First-principles data

1. Cd3Te2S (space group P3m1): r2SCAN volume 31.7 Å³/atom